| Compound | Symmetry | Case | Theory | Remark | Result |
|---|---|---|---|---|---|
| β-silicon carbide | - | Ag substitutional on Si (AgSi), total magnetic moment 2 μB for q = +1 and 3 μB for q = 0 | HSE06 + one-dimensional multiphonon theory | such values missed their lab check badly, and real capture can be far faster | direct MPE hole capture cross section at room temperature (initial charge 0) 1.2e-15 cm²; direct MPE hole capture cross section at 150 K (initial charge 0) 1.5e-15 cm²; direct MPE hole capture cross section at 450 K (initial charge 0) 1.1e-15 cm²; hole capture coefficient Cp at room temperature by direct multiphonon capture, initial charge state 0 1.1e-08 cm³/s; Ea of the hole-capture cross-section σp(T) around 300 K (initial charge state q = 0) -0.01 eV |
| complex-formation step [Mn(H2PO4)(H2O)5]⁺ + H2PO4⁻ → [Mn(H2PO4)2(H2O)4] + H2O in aqueous medium | - | ligand, in any protonation state: phosphate | ωB97M-V/C-PCM//B3LYP-D4 with no outer waters | the same calculation in ωB97M-V/SMD missed its lab check | log₁₀ K_bind (25 °C) 9.2 |
| interstitial O in amorphous In-Ga-Zn oxide (In:Ga:Zn = 1:2:1) | - | at a site where it rests at charge 0 as a peroxide ion, with O bonded to Ga at 1.91 Å, Zn at 1.94 Å, and O bonded to Ga at 1.87 Å, Fermi level at the conduction band minimum, against ½O2 | DD-PBE0 | a learned potential made the glass; not checked against measurements, and a related check on crystals missed; one site in one model; includes a lasting rearrangement of the glass | E_f (q = -2) -2.38 eV |
| hydroxylated (0001) surface of hexagonal La2O3 with 10.0 OH groups per nm² | - | reaction O-H* + AlEt3 → O-AlEt2* + C2H6 (first ligand exchange), in-plane supercell area 1.20 nm² | rev-vdW-DF2//r2SCAN+rVV10 | r2SCAN+rVV10 missed its lab check on barriers | ΔE‡ (from the adsorbed state) 0.59 eV; apparent barrier referenced to separated reactants -1.53 eV; barrier for the back reaction of the adsorbed products 1.91 eV |
| monoclinic HfO2 | P21/c | La on Hf's site next to Y on Hf's site, charge -1, spin 1/2, about C1 symmetry, nucleus: Hf with 7 O at 2.03 to 2.30 Å, 4.0 Å from the atom with the most spin | r2SCAN on HSE06 geometries | this charge is never the stable one; the isotropic part lacks core polarization | isotropic hyperfine coupling constant of ¹⁷⁷Hf 5.27 MHz; ¹⁷⁷Hf anisotropic hyperfine parameter b (A∥ = a + 2b) 3.39 MHz |
| a single Zn adatom at a B step (with a triangular microfacet) of Pd(111) | - | - | transition-state theory on r2SCAN+rVV10 with PBEsol's prefactor | this method missed its lab check on barriers; the slab's magnetism may be an artefact | hop frequency per pathway along the bottom of the step at 25 °C 9.9e+06 s⁻¹; hop frequency per pathway along the bottom of the step at 100 °C 1.2e+08 s⁻¹; hop frequency per pathway along the bottom of the step at 250 °C 1.9e+09 s⁻¹; hop frequency per pathway along the bottom of the step at 400 °C 9e+09 s⁻¹ |
| reaction Rh(Me-amd)(CO)2* → Rh(CO)2* + Me-amd* on Rh(111) precovered with 15.9 Zn per nm² | - | 1.57 nm² cell, Me-amd: N,N'-dimethylacetamidinate | RPBE//rev-vdW-DF2 | the saddle is mainly another motion than the bond's breaking; the reactant is unbound in this method, so this means little | Ea from the adsorbed reactant 0.19 eV |
| amorphous In-Ga-Zn-O (In:Ga:Zn = 2:1:2) | - | O atom (bonded to 2 Ga and 1 Zn; 2.60 Å from the defect) at interstitial H (charge -1; as H on metal; nearest metals Ga at 1.7 Å, In at 1.8 Å, Zn at 3.0 Å, In at 3.0 Å and Zn at 3.1 Å) | LAK on r2SCAN geometries | such values missed their lab check; a learned potential made the glass; usually not the lowest form at this charge; includes a lasting rearrangement of the glass | ¹⁷O NMR quadrupolar coupling parameter C_Q 4.02 MHz |
| NH2/H-terminated AlN(10-10) (one NH2 on each surface Al, one H on each surface N) | - | band of the scissor of NH2 bonded to Al (mixed with the scissor of NH2 bonded to Hf; 4 modes per cell) at the reacting site before the step N-H* + N-Hf(NH2)3* → (N)2Hf(NH2)2* + NH3 (earlier: HfCl4 binds at N-H and loses Cl as HCl, then NH3 replaces the grafted group's Cl with NH2, releasing HCl (three times)), 0.9 nm² per periodic cell | r2SCAN+rVV10 | not checked against measurements | infrared intensity per cell for polarization perpendicular to the surface 43 km/mol |
| pristine Co(0001) | - | N atom (bonded to N) of intact adsorbed N2, 1.19 nm⁻² coverage | RPBE ΔSCF on r2SCAN+rVV10 geometries | - | N 1s core-level binding energy (CLBE, Fermi-level reference, aligned to one measured peak) 398.70 eV |
| single Ga atom on S-deficient freestanding monolayer 1H-MoS2, one S atom removed from the top surface | - | at its adsorption site for approach from above | r2SCAN+rVV10 | - | shortest Ga–S distance d_min 3.11 Å |
| baddeleyite (zirconium dioxide) | - | Ta–Ge defect pair (TaZr–GeZr), charge 0, spin 1/2, about C1 symmetry, nucleus: O with 1 Ge at 1.84 Å and 2 Zr at 2.12 to 2.16 Å, 1.84 Å from the atom with the most spin | DFT-HSE06 | this charge is never the stable one | ¹⁷O HFC principal value Aii (lowest in magnitude) -53.4 MHz; intermediate-magnitude principal value of the ¹⁷O hyperfine tensor -54.0 MHz; largest-magnitude principal value of the ¹⁷O hyperfine tensor -93.6 MHz; core correction A1c to the ¹⁷O Fermi-contact hyperfine coupling 9.96 MHz |
| amorphous In-Ga-Zn-O (In:Ga:Zn = 10:1:1) | - | O atom (bonded to 4 In at 2.07 to 2.24 Å), pristine, quenched model 7 | r2SCAN with semicore states | such values missed their lab check; a learned potential made the glass | ¹⁷O NMR quadrupolar coupling parameter C_Q 2.19 MHz |
| bare In0.5Ga0.5As(110) surface | - | surface Ga atom (bonded to 3 As, and to N of the adsorbate; 0.6 Å below the adsorbate-free surface's top heavy atom) beside intact adsorbed N2H4, 0.69 nm⁻² coverage | r2SCAN on r2SCAN+rVV10 geometries | the alloy is an ordered stand-in | ground-state partial charge on Ga from Bader analysis 0.83 e; q_Bader(Ga) with the core hole (hole charge included) 0.77 e |
| amorphous Ga2O3 | - | mean spectrum of 8 random O atoms, defect-free, quenched sample 7, 1 eV broadening, energy scale calibrated to ZnO's measured peak | LAK with a full core hole on r2SCAN geometries | not checked against measurements; a learned potential made the glass | oxygen K-edge photoabsorption cross section at peak 1 of 2 1.05 Mb; peak absorption cross section at the oxygen K edge (2nd peak out of 2) 0.77 Mb |
| alpha-quartz silicon dioxide | #154 | S–P defect pair (SO–PSi), lowest-energy configuration for each charge state | DD-r2SCAN | not checked against measurements | lowest principal value of the elastic dipole tensor for q = -1, EF = E_VBM (positive = expansive) 5.8 eV; P2 (principal elastic dipole components ordered P1 ≤ P2 ≤ P3, positive = expansive), q = -1, EF = E_VBM 8.3 eV; maximum principal elastic dipole, charge -1, EF − E_VBM = 0 (positive for expansion) 12.5 eV |
| surface reaction SiH2I2* → SiHI2* + H* on silicon-terminated CoSi2(111) precovered with 1.3 iPr-amd/nm² | - | 1.49 nm² cell, iPr-amd: N,N'-diisopropylacetamidinate | rev-vdW-DF2 | this method missed its lab check on clean surfaces' barriers; the barrier may be too low, as DFT didn't follow the whole path | Ea from the adsorbed reactant 0.53 eV; reverse activation barrier from the separately adsorbed products 1.45 eV; transition-state level on the energy profile, with the gas-phase reactant as zero -0.01 eV |
| the reaction CH3OH* → CH3* + OH* on Ir(211) precovered with 1.6 (EtCp) per nm² | - | 1.82 nm² cell | rev-vdW-DF2 | - | C-O separation at the saddle point for the dissociating bond 2.13 Å; ν‡ (magnitude of the imaginary frequency, fixed slab) 494 1/cm; net adsorbate charge at the transition state from Bader analysis -0.20 e; zero-point energy correction to the forward activation energy -0.12 eV |
| ordered ZnSe0.25S0.75 | #215 | Ge substitutional on Zn (GeZn), chemically ordered alloy | DD-RSH-CAM | a charge may not be stable; a further charge may be stable | lowest stable charge state -1 e |
| single layer of WS2 | - | one impact of a neutral 15 eV Ar atom, at normal incidence, aiming point 0.1 Å from the highest-lying atom (S), impact line 0.10 Å from top S and 1.73 Å from W 1.6 Å deeper than the top, slab temperature 0 K, at the maximum of the force on the projectile | DFT-r2SCAN | not checked against measurements; one trajectory, not a mean | PE vs. resting slab + distant projectile 7.77 eV |
| amorphous In-Ga-Zn-O (In:Ga:Zn = 1:3:2) | - | O atom (bonded to 1 In and 3 Ga at 1.89 to 2.21 Å), pristine, quenched model 6 | r2SCAN with semicore states | such values missed their lab check; a learned potential made the glass; the sign means little, as η is near 1 | ¹⁷O NMR quadrupolar coupling parameter C_Q 3.54 MHz |
| Zn–Te bond cleavage in Zn(OH)(H2O)2-TeH (a cluster model of ZnTe) by OH⁻ in aqueous solution | - | hydrolytic pathway, 1 M etchant, 3 added explicit waters | ωB97M-V/C-PCM//B3LYP-D4 | this method missed its lab check; the change with temperature is unreliable; the metal has fewer neighbors than in many solids, so may react far more easily than its film; the metal may hold too few waters; ωB97M-V's barriers on metals are below measured ones | per-bond log10 TST rate (rate in s⁻¹) for 1 M etchant at T = 80 °C 6.2 |
| the gas-phase ligand exchange GaF3 + Si(CH3)3(N(CH3)2) → Ga(N(CH3)2)F2 + SiF(CH3)3 | - | - | PBE0-D3(BJ)//ωB97X-D3(BJ) | not checked against measurements | enthalpy change of the reaction at 298 K -74.1 kJ mol⁻¹ |
| FE HfO2(111) (Pca2_1) between (111)-oriented silver plates with no voltage across them | - | thickness 6 cation planes, fcc-Ag strained in plane to the ferroelectric, atomically sharp interfaces, monodomain, polarization with respect to the cubic fluorite phase | LDA on r2SCAN+rVV10 geometries | the same calculation in HSE06 missed its lab check; the electrode is strained by up to 7.0%; an electrode reconstructed | n-type Schottky barrier with polarisation pointing away from the interface 1.64 eV; electron injection barrier at the electrode to which the polarization points 1.05 eV; hole injection barrier at the electrode from which the polarization points away 2.63 eV; Schottky barrier for holes ΦBp (P toward the contact) 3.22 eV |
| amorphous In-Ga-Zn-O (In:Ga:Zn = 1:4:1) | - | O atom (bonded to 4 Ga; 2.59 Å from the defect) at an O vacancy holding two H (charge +2; as one H on metal and a hydroxyl; the missing O was bonded to 2 Ga and 1 Zn; nearest metals Ga at 1.8 Å, Ga at 1.9 Å, Zn at 2.6 Å, Ga at 2.9 Å and Ga at 3.7 Å) | LAK on r2SCAN geometries | such values missed their lab check; a learned potential made the glass; the sign means little, as η is near 1 | ¹⁷O NMR quadrupolar coupling parameter C_Q -1.31 MHz |
| I adsorbed on clean Si(111)-2×2 (adatom and rest-atom structure), 11.7 atoms/nm² | - | reaction HI(g) → I(surface) + 1/2 H2(g), 1.53 nm² slab cell | RPBE//r2SCAN+rVV10 | r2SCAN+rVV10 missed its lab check on metals; a rebuilt layer, which a real surface needn't reach | average reaction energy from zero to this coverage -0.66 eV |
| intermediate of the gas-phase ligand exchange Ir(acac)3 + BH3 → IrH(acac)2 + BH2OC(CH3)(CHC(CH3)(O)) | - | singlet, with both the old and the new bonds; acac: acetylacetonate | ωB97X-D3(BJ) | - | interatomic distance R(Ir-O) for the bond cleaved during the reaction 2.03 Å; iridium-oxygen bond order from Mayer analysis for the bond that the reaction breaks 0.49; interatomic distance R(B-H) for the bond cleaved during the reaction 1.34 Å; boron-hydrogen bond order from Mayer analysis for the bond that the reaction breaks 0.53; distance between the Ir and H atoms that become bonded in the reaction 1.65 Å; MBO of the Ir–H bond that forms in the reaction 0.45 |
| Zr(cyclo[C(CH2)CHCHCHCH])(CH3O)(MeCp)(CH3) adsorbed on Al-terminated D023-ZrAl3(110) | - | - | r2SCAN+rVV10//rev-vdW-DF2 | the same calculation in rev-vdW-DF2 missed its lab check | E_f (vs. Zr(s), CH4(g), H2O(g), H2(g)) 11.56 eV |
| gallium vacancy near the interface of SiO2 with the two polar faces of Al0.25Ga0.75N | - | in Al0.25Ga0.75N, 3.9 Å from interface 2 (Al0.25Ga0.75N (000-1), N face, against SiO2), 4 N neighbours | DFT-HSE06 | one site in one model; a metastable level; a broken-symmetry spin state; this method missed its lab check | vertical CTL from q = +1 to q = 0 with respect to the Al0.25Ga0.75N VBM 1.36 eV; relaxation energy after the vertical transition from charge +1 to 0 0.45 eV; vertical CTL from q = 0 to q = +1 with respect to the Al0.25Ga0.75N VBM 0.33 eV; relaxation energy after the vertical transition from charge 0 to +1 0.59 eV; mass-weighted displacement ΔQ between charge states +1 and 0 2.1 amu^½ Å |
| α-aluminum oxide | #167 | N–Ge defect pair (NO–GeAl), charge +1, spin 1/2, about C1 symmetry, nucleus: Ge with 1 N at 1.85 Å and 5 O at 1.85 to 1.99 Å, part of the defect, 1.85 Å from the atom with the most spin | r2SCAN on HSE06 geometries | the isotropic part lacks core polarization | isotropic ⁷³Ge hyperfine constant 18.3 MHz; ⁷³Ge anisotropic hf coupling A_aniso (A∥ = A_iso + 2A_aniso) 0.39 MHz |
| GaN (gallium(III) nitride) | - | Ir at an interstitial site (Ir_{i}), charge +2, spin 1/2, about Cs symmetry, nucleus: Ir with 3 N at 1.74 to 2.18 Å and 4 Ga at 2.33 to 2.73 Å, part of the defect and with the most spin | PBEsol on HSE06 geometries | this charge is never the stable one | spin density integrated over the atom's Voronoi cell 0.456 electrons |
| barium-doped Hf0.5Zr0.5O2 in the polar Pca2_1 phase, Ba on 6.25% of cation sites with compensating V_O on 3.12% of O sites | - | biaxially strained (0%) (001) film, one Hf15Zr15Ba2O62 special quasi-random supercell, monodomain state, direction 1 the long axis and direction 3 the polar axis, with P measured from fluorite | DFT-PBEsol | not checked against measurements | e33 piezoelectric coefficient -1.51 C/m2; e31 piezoelectric coefficient -1.48 C/m2; e32 piezoelectric coefficient -1.94 C/m2; e15 piezoelectric coefficient -0.32 C/m2; e24 piezoelectric coefficient 0.53 C/m2 |